DFT results

formula; space group; theory; V/N [Å^3/atom]
Ni8Li3ZnGe4; I4/mmm; PBEsol; 12